Computed values

lanthanum zinc hafnium oxide (La<sub>2</sub>ZnHfO<sub>6</sub>) (space group R-3) by DFT-r2SCAN → electronic band gap at the r2SCAN level without SOC 4.44 eV
C<sub>24</sub>H<sub>30</sub>N<sub>4</sub>O<sub>6</sub>P<sub>2</sub> (space group P-1) by DFT-r2SCAN → electronic band gap at the r2SCAN level without SOC 3.21 eV